Pb16CrZr15O48 [P1], (10-1) surface / r²SCAN (remark: may be polar) / surface energy: 1.0 J/m²